| Formula | Space group | Functional | Remark | ΔEf [eV/atom] |
|---|---|---|---|---|
| Cr3Si-type Ti3Pt | - | r²SCAN | - | -0.7 |
| Cs2HfF4I2 | I4/mmm | r²SCAN | - | -3.1 |
| GeC2P4 | Pn-3m | r²SCAN | - | 1.4 |
| tetragonal ZrAgGe2 | No. 129 | PET-MAD-S 1.6 (machine-learned potential) | - | -0.4 |
| tetragonal FePt6Pd | No. 123 | MACE-MPA-0 (machine-learned potential) | - | -0.1 |
| K2CdSiTe4 | Fmm2 | r2SCAN+SOC | doubtful: it includes the strain energy of another functional's geometry | -0.7 |
| trigonal MnHfSb2 | No. 164 | HSE06 | - | -0.5 |
| monoclinic In2B2PAs3 | No. 8 | GGA-PBEsol | - | 0.2 |